crystal  space group  theory  remark  energy relative to the P63/mmc structure [meV/atom]
BN  P-6m2  SevenNet-l3i5 (machine-learned potential)  doubtful: it includes the strain energy of another functional's geometry  4.48